DFT results

We ran DFT-r2SCAN on the (110) surface of CeRh2As2 (P4/nmm) and found that its surface energy γ is 1.09 J/m2.
We ran r2SCAN+rVV10 on MgTi4N5 (Immm) and found that its ρ is 5.01 g cm⁻³, its formation energy ΔE_cp relative to the most competing phases is 6 meV/atom, its cohesive energy of the solid is 6.42 eV/atom and its DOS at E_F is 0.29 per eV per atom.
When Ba3CrO6 (Cmc21) is calculated with DFT-r2SCAN, the ρ is 4.61 g cm⁻³, the formation energy ΔE_cp relative to the most competing phases is 18 meV/atom and the cohesive energy of the solid is 5.30 eV/atom.
We ran DFT-r2SCAN on C54 TiGe2 and found that its shear modulus is 92 GPa and its elastic modulus (E) is 221 GPa.
When the (100) ZrPd3 surface (Pm-3m) is calculated with DFT-r2SCAN, the surface energy γ is 1.89 J/m2.
When MgBeSi2P4 (I-4) is calculated with DFT-r2SCAN, the heat of formation is -0.44 eV/atom.
We ran DFT-r2SCAN on Sc6Se5S (C2/m) and found that its ρ is 4.80 g cm⁻³, its formation energy ΔE_cp relative to the most competing phases is 14 meV/atom, its cohesive energy of the solid is 5.20 eV/atom and its DOS at E_F is 0.12 per eV per atom.
We ran DFT-r2SCAN on the (011) MgAl2S4 surface (Imma) and found that its surface energy γ is 0.49 J/m2.
We ran an optimally tuned hybrid (PBE-based) on LiInSe2 (Pna21) and found that its tuned percentage of short-range HF exchange is 34.1 % and its spatial spread of the Wannier orbital on which the hybrid functional is tuned is 2.36 Å².
We ran DFT-r2SCAN on the (001) surface of Ba2La2O5 (Pnma) (remark: perhaps lowered by a distortion) and found that its surface energy γ is 0.71 J/m2.
We ran r2SCAN+rVV10 on W3Mo (Fm-3m) and found that its cell volume per atom is 15.7 Å³/atom.
When the (111) AgV2O6 surface (P-1) is calculated with DFT-r2SCAN, the surface energy γ is 0.52 J/m2.
When Ba4Bi2O (I4mm) is calculated with DFT-r2SCAN, the heat of formation is -1.71 eV/atom.
When the (100) InTe2Se surface (P21/m) is calculated with r2SCAN+rVV10, the work function is 5.18 eV.
We ran RPBE on the (103) TaAs surface (I41md) (remark: on the As side of (103), C next to As and Ta, O to Ta) and found that its E_a(CO2(g) dissociative adsorption, RPBE) is 0.68 eV.
We ran DFT-r2SCAN on the (210) ThFeIr2 surface (P4/mmm) and found that its surface energy γ is 1.41 J/m2.